GGA-PBEsol gives LiMgPdSn-type GaCoFeMn (1/1 superlattice) an enthalpy of formation of -0.15 eV/atom. GGA-PBEsol gives PtPdFeMg (Pmmm, #47) (2/2 superlattice) an enthalpy of formation of -0.38 eV/atom. GGA-PBEsol predicts that CoNbTa (P4/mbm, #127) (1/1 superlattice) has an enthalpy of formation of -0.23 eV/atom. MS2 gives YGe₃ (Cmcm, #63) (remark: doubtful: it includes the strain energy of another functional's geometry) an enthalpy of formation of -0.52 eV/atom. GGA-PBEsol predicts that Ba₃STeSe (P2/c, #13) (2/2 superlattice) has an enthalpy of formation of -1.96 eV/atom. MACE-MPA-0 (machine-learned potential) predicts that SnCu₂MgS₄ (P4̄2m, #111) has an enthalpy of formation of -0.60 eV/atom. DFT-LDA predicts that Sn₂GaPtBa (I4mm, #107) (remark: doubtful: it includes the strain energy of another functional's geometry) has an enthalpy of formation of -0.74 eV/atom. GGA-PBEsol gives PtIrRh₆ (P4/nmm, #129) (2/2 superlattice) an enthalpy of formation of -0.02 eV/atom. OFR2 predicts that Mo₂V (P3̄m1, #164) (remark: doubtful: it includes the strain energy of another functional's geometry) has an enthalpy of formation of -0.12 eV/atom. HSE gives AgLi₃H₄Se₂S₂ (P2, #3) (2/2 superlattice) an enthalpy of formation of -0.63 eV/atom. r²SCAN predicts that Al₅Ru₆Ge (Cmmm, #65) (remark: doubtful: it includes the strain energy of another functional's geometry) has an enthalpy of formation of -0.68 eV/atom. r²SCAN predicts that MgCaEuPAs (Cmc2₁, #36) (remark: doubtful: it includes the strain energy of another functional's geometry) has an enthalpy of formation of -1.27 eV/atom. r²SCAN predicts that Pt₄Fe₂WMo (P4/mmm, #123) (1/1 superlattice) has an enthalpy of formation of -0.31 eV/atom. GGA-PBEsol predicts that V₃Ti (P4/nmm, #129) has an enthalpy of formation of 0.03 eV/atom. PET-MAD-S 1.6 (machine-learned potential) predicts that GaAlNb₂Zr₂ (P4mm, #99) (1/1 superlattice) has an enthalpy of formation of -0.41 eV/atom. PET-OMat-S+D3(BJ) (machine-learned potential) predicts that RbCs2Cu3P2 (R-3m) has an enthalpy of formation of -0.23 eV/atom. GGA-PBEsol gives IrCoTa (Pmmm, #47) (1/1 superlattice) an enthalpy of formation of -0.45 eV/atom. HSE gives Ga₂Pt₄VZr (P6̄m2, #187) (1/1 superlattice) (remark: doubtful: it includes the strain energy of another functional's geometry) an enthalpy of formation of -0.87 eV/atom. r²SCAN gives Ni₆PdCoGe₄ (P4mm, #99) (1/1 superlattice) an enthalpy of formation of -0.25 eV/atom. GGA-PBEsol gives Mo2AsP (Pmm2) (3 + 3 superlattice) an enthalpy of formation of -0.51 eV/atom. PET-OMat-S (machine-learned potential) predicts that Mg4S2SeTe (P-4m2) has an enthalpy of formation of -1.21 eV/atom. PET-MAD-S 1.6+D3(BJ) (machine-learned potential) predicts that BaAt₂ (P3̄m1, #164) has an enthalpy of formation of -1.86 eV/atom. MACE-MPA-0 (machine-learned potential) gives BiK₂SbS₂Te₂ (P2₁/m, #11) (2/2 superlattice) an enthalpy of formation of -0.67 eV/atom. r²SCAN gives MoWCoNi (P4/mmm) (2 + 2 superlattice) (remark: doubtful) an enthalpy of formation of 0.09 eV/atom.